First-principles data

rhombohedral ordered Hf0.75Ti0.25Te2 (R-3m, #166) / vdW-DF3-opt2 / mean density of states in a window of roughly ±0.4 eV centred on EF 0.346 states/eV per atom
Rh3PtAl4 (P4/mmm), (110) surface, 4.1 Å film / r2SCAN+SOC / WF 4.84 eV